Computed values

PBEsol predicts that alpha-SrSi2 has a Voigt–Reuss–Hill shear modulus of 30.31 GPa, a VRH Young's modulus of 78.28 GPa, an elastic constant C11 of 83.56 GPa, an elastic constant C12 of 51.97 GPa, an elastic constant C44 of 46.81 GPa and a Poisson's ratio (Hill) of 0.291.

r²SCAN+D4 gives Cs2Te in Fm-3m a Voigt–Reuss–Hill shear modulus of 3.93 GPa, a VRH Young's modulus of 10.66 GPa, an elastic constant C11 of 18.06 GPa, an elastic constant C12 of 9.34 GPa and an elastic constant C44 of 3.67 GPa.

SevenNet-0+D3(BJ) (machine-learned potential) predicts that MgCdZn2O4 in P3m1 has a Voigt–Reuss–Hill shear modulus of 29.26 GPa, a VRH Young's modulus of 81.14 GPa, an elastic constant C11 of 158.7 GPa, an elastic constant C12 of 96.79 GPa, an elastic constant C13 of 93.80 GPa and an elastic constant C33 of 191.1 GPa.

PET-OMat-S (machine-learned potential) predicts that VTa2MoSi8 in P4/mmm has a Voigt–Reuss–Hill shear modulus of 126.6 GPa, a VRH Young's modulus of 307.7 GPa, an elastic constant C11 of 263.3 GPa, an elastic constant C12 of 161.2 GPa, an elastic constant C13 of 98.40 GPa and an elastic constant C33 of 382.4 GPa.